Simulation summary

Sr8Ca15MnSb16 in No. 8; HSEsol; crystal density: 3.92 g/cm3
ε-tricopper antimonide; DFT-PBEsol; crystal density: 9.06 g/cm3; formation energy with respect to competing phases: 71 meV atom⁻¹; density of states at the Fermi level: 0.28 per eV per atom
EuMnO3 (europium manganite) in No. 62; DFT-r2SCAN; crystal density: 7.53 g/cm3; formation energy with respect to competing phases: -46 meV atom⁻¹; cohesive energy (E_coh): 5.54 eV per atom; density of states at the Fermi level: 1.10 per eV per atom
Zr2AlSi in No. 38; DFT-r2SCAN; crystal density: 5.25 g/cm3; formation energy with respect to competing phases: 24 meV atom⁻¹; cohesive energy (E_coh): 5.69 eV per atom; density of states at the Fermi level: 0.48 per eV per atom
Pr2Ru3Ge5 in No. 72; DFT-r2SCAN; crystal density: 8.58 g/cm3; formation energy with respect to competing phases: -7 meV atom⁻¹; density of states at the Fermi level: 0.16 per eV per atom
Zn5TeSe4 in I-4m2; r2SCAN+rVV10; crystal density: 5.44 g/cm3; formation energy with respect to competing phases: 14 meV atom⁻¹; cohesive energy (E_coh): 2.93 eV per atom
MgGa7Rh8F48 in R-3; r2SCAN0; crystal density: 5.04 g/cm3
CaPd2As in No. 62; DFT-r2SCAN; crystal density: 7.35 g/cm3; formation energy with respect to competing phases: -6 meV atom⁻¹; cohesive energy (E_coh): 4.15 eV per atom; density of states at the Fermi level: 0.40 per eV per atom